Calculated properties

Within DFT (LDA), TaRuCo in P63/mmc (at 9 GPa) is found to have a computed band gap of 0.00 eV.